DFT results

clean W(110) surface, reaction HfCp2Me2 → Hf(C5H5)2Me* + Me* (HfCp2Me2 = bis(cyclopentadienyl)dimethylhafnium) at a full inhibitor layer of butylphosphonic acid (bound by BuPO3H2 → PC4H10O3* + ½ H2; 5.4 per nm²), less one molecule per cell,, 1.48 nm² slab cell, gas phase at 10 Pa / transition-state theory on r²SCAN+rVV10 (remark: not checked against measurements; from a constrained structure, not a true saddle; its electronic state is in doubt; the final products' energy is unknown; the inhibitors move aside, over an unknown barrier; the reference layer relaxed to a lower form; with estimated vibrations) / base-10 logarithm of the per-site net rate in s⁻¹ at 150 °C, assuming no competing reactions: -67.5 / base-10 logarithm of the per-site net rate in s⁻¹ at 250 °C, assuming no competing reactions: -55.4 / base-10 logarithm of the per-site net rate in s⁻¹ at 350 °C, assuming no competing reactions: -47.1
OH-terminated amorphous SiO2 (4.1 OH nm⁻²), reaction [C4H9O3P]H* + RuO4 → [C4H9O3P]ORuO2(OH)* at a full inhibitor layer of butylphosphonic acid (bound by BuPO3H2 + OH* → PC4H10O3* + H2O; 3.4 per nm²), 1.45 nm² slab cell, gas phase at 10 Pa / transition-state theory on HSE06-D3(BJ)//r²SCAN+rVV10 (remark: not checked against measurements; its electronic state is in doubt; one patch of a glass that a learned potential made; the slab has a lower form; with estimated vibrations) / base-10 logarithm of the per-site net rate in s⁻¹ at 150 °C, assuming no competing reactions: -5.6 / base-10 logarithm of the per-site net rate in s⁻¹ at 250 °C, assuming no competing reactions: -4.4 / base-10 logarithm of the per-site net rate in s⁻¹ at 350 °C, assuming no competing reactions: -3.5
NH2/NH-terminated amorphous Si3N4 (4.3 NH2/nm², 4.3 NH/nm²), reaction [C4H10N]H* + HfCp(NMe2)3 → [C4H10N]Hf(C5H5)(NMe2)2* + HNMe2 (HfCp(NMe2)3 = (cyclopentadienyl)tris(dimethylamido)hafnium) at a full inhibitor layer of butylamine (bound by BuNH2 → C4H11N*; 1.7 per nm²), less one molecule per cell,, 1.16 nm² slab cell, gas phase at 10 Pa / transition-state theory on rev-vdW-DF2//r²SCAN+rVV10 (remark: not checked against measurements; its edge-sharing tetrahedra may be unusually reactive; one patch of a glass that a learned potential made; the slab has a lower form; with estimated vibrations) / base-10 logarithm of the per-site net rate in s⁻¹ at 150 °C, assuming no competing reactions: 0.3 / base-10 logarithm of the per-site net rate in s⁻¹ at 250 °C, assuming no competing reactions: -0.6 / base-10 logarithm of the per-site net rate in s⁻¹ at 350 °C, assuming no competing reactions: -1.2
OH-terminated amorphous HfO2 (6.7 OH nm⁻²), reaction O-[C3H9Si]* + Hf(NMe2)4 → O-Hf(NMe2)3* + [C3H9Si]NMe2 (Hf(NMe2)4 = tetrakis(dimethylamido)hafnium) at a full inhibitor layer of hexamethyldisilazane (bound by SiMe3(NHSiMe3) + H* → SiC3H9* + SiC3H11N; 2.5 per nm²), 1.19 nm² slab cell, gas phase at 10 Pa / transition-state theory on HSE06-D3(BJ)//r²SCAN+rVV10 (remark: not checked against measurements; an unconfirmed saddle; one patch of a glass that a learned potential made; other bonds change too; with estimated vibrations) / base-10 logarithm of the per-site net rate in s⁻¹ at 150 °C, assuming no competing reactions: -20.8 / base-10 logarithm of the per-site net rate in s⁻¹ at 250 °C, assuming no competing reactions: -18.3 / base-10 logarithm of the per-site net rate in s⁻¹ at 350 °C, assuming no competing reactions: -16.7
clean Ru(0001) surface, reaction TaCl5 → TaCl4* + Cl* at a full inhibitor layer of aniline (bound by aniline → C6H6N* + ½ H2; 1.9 per nm²), less one molecule per cell,, 1.57 nm² slab cell, gas phase at 10 Pa / transition-state theory on optB88-vdW//r²SCAN+rVV10 (remark: not checked against measurements; the product can fall back, so it assumes a further step that takes 1 s; with estimated vibrations) / base-10 logarithm of the per-site net rate in s⁻¹ at 250 °C, assuming no competing reactions: 4.0 / base-10 logarithm of the per-site net rate in s⁻¹ at 400 °C, assuming no competing reactions: 3.6 / base-10 logarithm of the per-site net rate in s⁻¹ at 550 °C, assuming no competing reactions: 3.2